According to HSE06 hybrid DFT, a Ru_Ti center in rutile TiO2 [P4_2/mnm] (charge +3, spin 1/2, about Cs symmetry, nucleus: Ti with 6 O at 1.84 to 2.11 Å, 3.09 Å from the atom with the most spin, mean of 2 alike) (remark: hardly checked against measurements for such a metal) has a principal ⁴⁷Ti hyperfine value (smallest in size) of -7.61 MHz, a principal ⁴⁷Ti hyperfine value (middle in size) of -8.52 MHz, a principal ⁴⁷Ti hyperfine value (largest in size) of -13.2 MHz and a core-polarization part of the isotropic ⁴⁷Ti hyperfine coupling of 0.36 MHz. According to HSE06 hybrid DFT, a Ti_B center in c-BN (charge 0, spin 1/2, about D2d symmetry, nucleus: Ti with 4 N at 1.85 Å, part of the defect and with the most spin) (remark: transition-metal guests' couplings missed their lab check; much of the isotropic part may be the PAW potential's error; the orbital term is left out, and may be large) has a principal ⁴⁷Ti hyperfine value (smallest in size) of 17.4 MHz, a principal ⁴⁷Ti hyperfine value (middle in size) of 17.4 MHz, a principal ⁴⁷Ti hyperfine value (largest in size) of 64.8 MHz and a core-polarization part of the isotropic ⁴⁷Ti hyperfine coupling of 54.9 MHz.